DFT results

[DFT-r2SCAN] PbGeO4 (Pbcn): incompressibility = 179 GPa
[DFT-r2SCAN] Zn3Ge7P6 (P-4m2): incompressibility = 80 GPa
[DFT-PBEsol] LaNi2Ir3 (P6/mmm): incompressibility = 222 GPa
[r2SCAN+rVV10] LaSb3S6 (P21/m): incompressibility = 33 GPa
[DFT-r2SCAN] Li23Nb8O32 (Cm): incompressibility = 96 GPa
[DFT-r2SCAN] TlCuF3 (I4/mcm): incompressibility = 54 GPa
[r2SCAN+rVV10] Mg2RhGa (P63/mmc): incompressibility = 91 GPa
[DFT-r2SCAN] Sc6Ti21C26 (Fm-3m): incompressibility = 228 GPa
[r2SCAN+rVV10] K7BiTe2 (Immm): incompressibility = 15 GPa
[DFT-r2SCAN] Ag5Au4Al (P4/m): incompressibility = 123 GPa
[r2SCAN+rVV10] CuHTe (P213): incompressibility = 47 GPa
[r2SCAN+rVV10] Nb3S4 (P63/m): incompressibility = 99 GPa